Simulation summary

UBaSi2O8 in Cmcm by r2SCAN (on a learned potential's structures, which DFT didn't relax again where its forces were small, with any size correction from that potential's own relaxations) → migration barrier for interstitial Cu 0.33 eV
benitoite-type TiBaSi3O9, ion: Cu, by: interstitial, directions: 1 by r2SCAN (on a learned potential's structures, which DFT didn't relax again where its forces were small, with any size correction from that potential's own relaxations) → migration barrier for interstitial Cu 1.29 eV
Ta2Ti2Sr3O12 in R32, ion: Cu, by: interstitial, directions: 1 by r2SCAN (on a learned potential's structures, which DFT didn't relax again where its forces were small, with any size correction from that potential's own relaxations) → migration barrier for interstitial Cu 3.73 eV